With ωB97X-D3(BJ), we obtain for an intermediate in the gas-phase formation of MoClI3 and BCl2I from MoI4 and BCl3 via ligand exchange (triplet spin state, new bonds formed and old bonds not yet broken) a Mo-I distance (bond that the reaction breaks) of 2.62 Å, a Mo-I Mayer bond order (bond that the reaction breaks) of 0.95, a B-Cl distance (bond that the reaction breaks) of 1.88 Å, a B-Cl Mayer bond order (bond that the reaction breaks) of 0.91, a Mo-Cl distance (bond that the reaction forms) of 2.58 Å and a Mo-Cl Mayer bond order (bond that the reaction forms) of 0.49. With ωB97X-D3(BJ), we obtain for the MoI4···SiCl2 reactant complex on the gas-phase insertion pathway to Mo(SiCl2I)I3 (spin triplet) a Mo-I distance (bond that the reaction breaks) of 2.82 Å, a Mo-I Mayer bond order (bond that the reaction breaks) of 0.58, a Mo-Si distance (bond that the reaction forms) of 3.20 Å, a Mo-Si Mayer bond order (bond that the reaction forms) of 0.07, a Si-I distance (bond that the reaction forms) of 2.59 Å and a Si-I Mayer bond order (bond that the reaction forms) of 0.87. Calculations on the gas-phase protolysis MoCl2I3 + HI → MoClI4 + HCl with ωB97X-D3(BJ) yield a Mo-I distance (new bond in the first product) of 2.59 Å, a Mo-I Mayer bond order (new bond in the first product) of 1.23, a Hirshfeld charge on the Mo in the first product of 0.42 e, a H-Cl distance (new bond in the second product) of 1.28 Å and a H-Cl Mayer bond order (new bond in the second product) of 0.99. With ωB97X-D3(BJ), we obtain for the transition state of the gas-phase ligand exchange MoI4 + SiH3N(CH3)2 → Mo(N(CH3)2)I3 + SiH3I (triplet path) a Mo-I distance (breaking bond) of 2.81 Å, a Mo-I Mayer bond order (breaking bond) of 0.61, a Si-N distance (breaking bond) of 2.25 Å, a Si-N Mayer bond order (breaking bond) of 0.35, a Mo-N distance (forming bond) of 2.02 Å and a Mo-N Mayer bond order (forming bond) of 0.76.